the orthorhombic SrNi2Si (100) surface (Pmmn) (7.9 Å film) was studied in SG4 (remark: doubtful: it includes the strain energy of another functional's geometry), where its surface energy equals 1.47 J/m2.
Within AM05, the tetragonal RuAl2 (001) surface (I4/mmm) (16.8 Å film) (remark: doubtful: it includes the strain energy of another functional's geometry) is found to have a surface energy of 1.94 J/m2.